Computed values

| Formula | Space group | System | Theory | Remark | Result |
|---|---|---|---|---|---|
| Au7 Rh1 | Fm3̄m, No. 225 | Ga_Au (next to 12 Au), substituted fraction x = 1/28 | r2SCAN+D3(BJ)-ATM+SOC | - | density of states N(E) averaged over approximately EF ± 0.4 eV 0.530 states/eV per atom |
| As1 C1 N1 Ti3 | P3̄m1, No. 164 | neutral Vac_C, supercell of 48 atoms | DFT-r2SCAN | - | density of states N(E) averaged over approximately EF ± 0.4 eV 0.412 states/eV per atom |
| L12 CrPd3 | Pm-3m | W substituting for Cr, 1 in 8 | DFT-PBEsol | - | density of states N(E) averaged over approximately EF ± 0.4 eV 1.079 states/eV per atom; spin polarisation of the electronic states near the Fermi level 5.23 %; total spin moment per cell 1.96 μB; maximum spin magnetic moment on a single atom 3.133 μB |
| Lu1 O12 Sr5 | P1, No. 1 | intermediate pair configuration | DFT-r2SCAN | doubtful: it includes the strain energy of another functional's geometry | pair binding energy (negative = bound) -0.951 eV |
| Fr1 Hg1 Li1 Se2 | I4̄m2, No. 119 | S_Se, substituted fraction x = 1/10 | r2SCAN+D3(BJ)-ATM | - | substitution energy E_sub -0.07 eV |
| Br1 Mg1 Sb1 Se2(100) | C2/m, No. 12 | film 13.0 angstroms in thickness | SevenNet-0 (machine-learned potential) | - | specific surface energy 0.07 J/m2 |
| Cd3 Mg2 S1 Se4 | Cm, No. 8 | - | DFT-HSE06 | - | calculated max. energy gap near EF 2.035 eV; calculated energy gap between occupied and unoccupied states 2.035 eV |
| Pb5 S1 Se2 Te2(010) | C2/m, No. 12 | film 6.6 angstroms in thickness | DFT-r2SCAN | - | E_vac − E_CBM 4.32 eV |
| CaAgGe2 | Pnma | - | DFT-PBEsol | - | wavenumber of the lowest-lying optical phonon at the Brillouin zone centre (negative if imaginary) 31.62 cm^-1 |
| Sc2WBiO8 | Cmmm | neutral Sc vacancy, 24-atom cell | DFT-r2SCAN | - | average outward displacement of the defect's nearest neighbors 0.158 Å; maximum host-atom displacement 0.295 Å |
| Bi1 In2 Ti5(100) | I4/mmm, No. 139 | film 8.4 angstroms in thickness | HISS | doubtful: it includes the strain energy of another functional's geometry | specific surface energy 1.50 J/m2 |
| pyroxene CaZnGe₂O₆(001) | - | film 5.2 angstroms in thickness | EV93 | - | valence band maximum below the vacuum level 5.88 eV |
| Ir1 Ni5(010) | Amm2, No. 38 | film 6.4 angstroms in thickness | DFT (LDA) | - | magnetization M 0.65 Bohr magnetons per atom |
| inverse Heusler Fe₂CoGe | - | - | DFT-PBEsol | - | density of states N(E) averaged over approximately EF ± 0.2 eV 0.475 states/eV per atom; ⟨vF⟩ 3.803 10⁵ m/s; spin polarisation of the electronic states near the Fermi level 30.47 %; GH 87.48 GPa; isotropic Young's modulus in the Voigt–Reuss–Hill (VRH) scheme 232.4 GPa; stiffness matrix element C11 285.0 GPa |
| Ag1 Cs4 Cu3 O4 | Fmm2, No. 42 | - | DFT-HSE06 | - | average volume per atom 25.7 A^3/atom |
| LaAg2Zn | - | (11-20) film, about 11 Å thick (on the ordered crystal's own axes), with Cu for the outermost Ag | DFT-HSE06 | - | electron work function 3.35 eV |
| SrMg2Rh | Cmcm | (001) surface, 8.0 Å film | DFT-PBEsol | - | electron work function 3.48 eV |
| Au6 Mg1 Zn5(001) | Immm, No. 71 | film 13.1 angstroms in thickness | DFT-HSE06 | - | density of states N(E) averaged over approximately EF ± 0.2 eV 0.233 states/eV per atom |
| γ′-trinickel aluminide | Pm3̄m, No. 221 | Zn_Ni, substituted fraction x = 1/24 | DFT-r2SCAN | - | unit cell dimension a 3.535 Å; average nearest-neighbor distance at the 12-coordinate dopant site 2.526 Å; change in average atomic volume 0.708 % |
| Cd2 Hg1 S3 | Cmc2₁, No. 36 | - | SevenNet-0+D3(BJ) (machine-learned potential) | - | formation enthalpy -0.51 eV atom⁻¹ |
| Ga5 Hf1 Mg2(100) | I4/mmm, No. 139 | film 10.0 angstroms in thickness | DFT-HSE06 | - | electron work function 3.96 eV |
| Co4 Pd1 Sc5(101) | P4/mmm, No. 123 | film 9.1 angstroms in thickness | DFT-r2SCAN | - | electron work function 3.56 eV |
| Ba1 O8 Si2 U1 | Cmcm, No. 63 | neutral Hᵢ, relative to the pure elements, supercell of 24 atoms | DFT-r2SCAN | doubtful: it includes the strain energy of another functional's geometry | formation energy 2.47 eV |
| Ag1 Ga2 La2 | C2/m, No. 12 | neutral Vac_La (11-fold site), relative to the pure elements, supercell of 30 atoms | DFT-PBEsol | - | formation energy 2.94 eV |
| VCo3Si5 | I-4m2 | Pd substituting for Co (next to 8 Si), 1 in 12 | DFT (LDA) | doubtful: it includes the strain energy of another functional's geometry | substitution energy E_sub 0.55 eV |
| Ge3 Ir6 Si1 Y1 | P6̄m2, No. 187 | neutral Irᵢ, supercell of 33 atoms | HISS | - | density of states N(E) averaged over approximately EF ± 0.4 eV 0.255 states/eV per atom |
| Hf1 Pd1 Rh1 Sn1 | F4̄3m, No. 216 | neutral Sn_Rh, supercell of 32 atoms | DFT-r2SCAN | - | density of states N(E) averaged over approximately EF ± 0.4 eV 0.454 states/eV per atom |
| Hf1 Se6 Ti1 V1 | Cm, No. 8 | isolated sheet, 1 ML | DFT-r2SCAN | doubtful: it includes the strain energy of another functional's geometry | formation enthalpy -1.18 eV atom⁻¹ |
| Cd5ZnS3Se3 | P3m1 | neutral Cd vacancy (site 1 of 5), 36-atom cell | DFT (LDA) | doubtful | total spin moment per cell 0.006 μB; maximum spin magnetic moment on a single atom 0.001 μB |
| Ge1 Se3 Ti1 | R3̄, No. 148 | isolated sheet, N = 2 layers | r2SCAN+rVV10 | doubtful: the cells may differ in a second way, such as a distortion that only some of them made, so their differences needn't come from the stated change | cleavage energy 0.21 J/m2 |
| Co2 P2 Y1 | P4/nmm, No. 129 | - | DFT-r2SCAN | - | formation enthalpy -1.01 eV atom⁻¹ |
| TaRh3 | - | (0001) film, about 11 Å thick, with Ni for the outermost Rh | DFT-PBEsol | - | mean nearest-neighbour distance 2.549 Å; geometric thickness (center to center of the outermost atoms) 8.530 Å; nearest-neighbor distance between a substituted site and the rest of the film 2.489 Å |